Calculated properties

crystal  case  method  remark  result
CH₃CH(CH₃)NCHCH₃(ads) → CH₃CH(CH₃)NCCH₃(ads) + H(ads) on Al-terminated Ni₂Al₃(101̄1)  -  optB88-vdW//rev-vdW-DF2  the same calculation in rev-vdW-DF2 missed its lab check  activation barrier from the adsorbed reactant 0.51 eV; energy of the transition state relative to the gas-phase reactant -1.85 eV
H loss from cyclo[CCCHCH(O)CHCH]* to the surface, giving cyclo[CCCHCCH(O)CH]* + H*, on Ir(100)  -  r2SCAN+rVV10//rev-vdW-DF2  the same calculation in rev-vdW-DF2 missed its lab check  activation barrier from the adsorbed reactant 1.46 eV
SiHCl₃* dissociation to SiHCl₂* + Cl* on the (111) face of Si-terminated CoSi₂ carrying 1.8 PF₃ per nm²  1.12 nm² cell  optB88-vdW//rev-vdW-DF2  the same calculation in rev-vdW-DF2 missed its lab check on clean surfaces' barriers  activation barrier from the adsorbed reactant 1.24 eV; reverse activation barrier from the separately adsorbed products 1.72 eV; energy of the transition state relative to the gas-phase reactant 0.61 eV; energy of the transition state less that on the clean surface, both relative to the gas 0.00 eV
HCOOH(ad) → CHOH(ad) + O(ad) on Cp/Rh(111) (Cp precoverage 1.3 × 10¹⁴ cm⁻²)  1.57 nm² cell  rev-vdW-DF2  this method missed its lab check on clean surfaces' barriers  activation barrier from the adsorbed reactant 0.93 eV; reverse activation barrier from the separately adsorbed products 0.79 eV
elementary step P(CH₃)₃* → P(CH₃)₂* + CH₃* over Al/Cu-terminated CuAl₂(101) (θ phase)  -  r2SCAN+rVV10//rev-vdW-DF2  the same calculation in rev-vdW-DF2 missed its lab check  activation barrier from the adsorbed reactant 1.90 eV; energy of the transition state relative to the gas-phase reactant 0.44 eV
dissociation step *SiBr(CH₃)₂ → *SiBrCH₃ + *CH₃ on the (110) facet of W  -  RPBE//rev-vdW-DF2  -  activation barrier from the adsorbed reactant 0.48 eV
reaction Ni(tmeda)Cl2* → Ni(CH3N(CH2)CH2CH2N(CH3)CH3)Cl2* + H* on Al/Ni-terminated NiAl(110) precovered with 7.3 CH3 per nm²  1.64 nm² cell, tmeda: tetramethylethylenediamine  r2SCAN+rVV10//rev-vdW-DF2  the same calculation in rev-vdW-DF2 missed its lab check on clean surfaces' barriers; may be bound too weakly, as this method favours another spin; further bonds break past the saddle  activation barrier from the adsorbed reactant 1.44 eV; energy of the transition state less that on the clean surface, both relative to the gas 0.61 eV
reaction Ni(EtCp)2* → Ni(EtCp)* + (EtCp)* on Ni/Si-terminated NiSi(111) precovered with 1.3 (EtCp) per nm²  1.54 nm² cell  RPBE//rev-vdW-DF2  DFT didn't follow the whole path  activation barrier from the adsorbed reactant 1.53 eV; reverse activation barrier from the separately adsorbed products 3.27 eV
the reaction CHCHC* → CHC* + CH* on Si-terminated Mo5Si3(110)  -  optB88-vdW//rev-vdW-DF2  the same calculation in rev-vdW-DF2 missed its lab check  activation barrier from the adsorbed reactant 0.86 eV
Mo(C₆H₆)₂* → Mo(C₆H₆)* + C₆H₆* on hex. MoSi₂(101̄1) (Si-term.)  -  optB88-vdW//rev-vdW-DF2  the same calculation in rev-vdW-DF2 missed its lab check; DFT didn't follow the whole path  activation barrier from the adsorbed reactant 1.04 eV; energy of the transition state relative to the gas-phase reactant -0.30 eV
the reaction CH3OH* → CH2OH* + H* on Mo(321) precovered with 2.4 (Cp) per nm²  1.67 nm² cell  optB88-vdW//rev-vdW-DF2  the same calculation in rev-vdW-DF2 missed its lab check on clean surfaces' barriers; the layer has a lower arrangement that the search missed  activation barrier from the adsorbed reactant 0.89 eV; reverse activation barrier from the separately adsorbed products 1.14 eV
Ru(tmm)(CO)₃* → Ru(CO)₃* + tmm* on Ru(101̄5) precovered with 11.8 H per nm²  1.69 nm² cell, tmm: trimethylenemethane  RPBE//rev-vdW-DF2  a ligand is bound by another atom than usual  activation barrier from the adsorbed reactant 0.86 eV
breakup of the adsorbed titanium complex Ti(cyclo[CCHCHCHCHCH])(C₆H₆) into surface-bound Ti(C₆H₆) and cyclo[CCHCHCHCHCH] fragments on Ti₅Si₃(0001) terminated by silicon and titanium  -  r2SCAN+rVV10//rev-vdW-DF2  the same calculation in rev-vdW-DF2 missed its lab check; run without spin, with rev-vdW-DF2's change with spin added; the program warned about an electronic state; a much lower path may exist  activation barrier from the adsorbed reactant 1.55 eV
the reaction Ni(CH2CHCH2)2* → Ni(CH2CHCH2)(CH2CHCH)* + H* on Ni-terminated δ-Ni2Si(100) (axes b < a < c) precovered with 2.9 CH2CHCH2 per nm²  1.05 nm² cell  RPBE//rev-vdW-DF2  the layer rearranges into a higher form than its reference, and a lower one may exist; the reactant is unbound in this method, so this means little  activation barrier from the adsorbed reactant 1.04 eV
H dissociation step AlH(N(CH₃)₂)(ad) → Al(N(CH₃)₂)(ad) + H(ad) on the Al/Ru-terminated RuAl(110) slab  -  rev-vdW-DF2  this method missed its lab check; the top lies below the separated reactants or products  activation barrier from the adsorbed reactant 0.06 eV
on Pt(111), the step SiH₂OC(CH₃)(CHC(CH₃)(O))(a) → acac(a) + SiH₂(a)  acac: acetylacetonate  r2SCAN+rVV10//rev-vdW-DF2  the same calculation in rev-vdW-DF2 missed its lab check  activation barrier from the adsorbed reactant 0.87 eV
reaction Sc(Me-amd)2* → Sc(CH3NC(CH3)NCH2)(Me-amd)* + H* on Sc/Si-terminated ScSi(010) (axes c < a < b)  Me-amd: N,N'-dimethylacetamidinate  r2SCAN+rVV10//rev-vdW-DF2  the same calculation in rev-vdW-DF2 missed its lab check  activation barrier from the adsorbed reactant 1.01 eV
the reaction Hf(HN(CH3)2)(N(CH3)2)2(NH2)(Cp)* → Hf(N(CH3)2)2(NH2)(Cp)* + HN(CH3)2* on Hf/N-terminated HfN(100)  -  rev-vdW-DF2  this method missed its lab check; only an estimate, as no saddle converged  activation barrier from the adsorbed reactant 0.27 eV
the reaction Zr(CH3)Cl3* → ZrCl3* + CH3* on Al-terminated D023-ZrAl3(110)  -  optB88-vdW//rev-vdW-DF2  the same calculation in rev-vdW-DF2 missed its lab check; the saddle has no imaginary mode on a rigid slab  activation barrier from the adsorbed reactant 0.69 eV
decomposition of Si₂Cl₆* to SiCl₂SiCl₃* + Cl* on Co/Si-terminated CoSi(100) preloaded with 1.9 (EtCp)/nm²  1.56 nm² cell  r2SCAN+rVV10//rev-vdW-DF2  the same calculation in rev-vdW-DF2 missed its lab check on clean surfaces' barriers; the slab's lower magnetic state isn't used  activation barrier from the adsorbed reactant 0.15 eV; energy of the transition state relative to the gas-phase reactant -1.34 eV
reaction CO* → C* + O* on Si-terminated tetragonal WSi2(112) precovered with 14.5 Si per nm²  1.24 nm² cell  optB88-vdW//rev-vdW-DF2  the same calculation in rev-vdW-DF2 missed its lab check on clean surfaces' barriers; the surface itself rearranges; the search may have missed a lower arrangement of the layer  activation barrier from the adsorbed reactant 0.25 eV; energy of the transition state relative to the gas-phase reactant -0.93 eV; energy of the transition state less that on the clean surface, both relative to the gas -0.97 eV
dissociation of adsorbed SiH₃N(CH₃)₂ into adsorbed N(CH₃)₂ and SiH₃ on Si-terminated Mo₃Si(110) with 16.3 preadsorbed O atoms per nm²  1.35 nm² cell  optB88-vdW//rev-vdW-DF2  the same calculation in rev-vdW-DF2 missed its lab check on clean surfaces' barriers; the surface itself rearranges; the layer rearranges into a lower form than its reference; it may split as it lands; the barrier may be too high, as the path starts above the reactants' lowest state; counts from the reactant's rearranged layer; the top may be too high, as its layer is in a higher form than the reactant's; the search may have missed a lower arrangement of the layer; may include a further rebuilding of the surface  activation barrier from the adsorbed reactant 2.46 eV
reaction Sc(MeCp)3* → Sc(MeCp)2* + (MeCp)* on Al/Sc-terminated Al3Sc(111) precovered with 6.9 CH3 per nm²  2.03 nm² cell  rev-vdW-DF2  this method missed its lab check on clean surfaces' barriers; only an estimate, as no saddle converged  activation barrier from the adsorbed reactant 1.95 eV; energy of the transition state relative to the gas-phase reactant 1.37 eV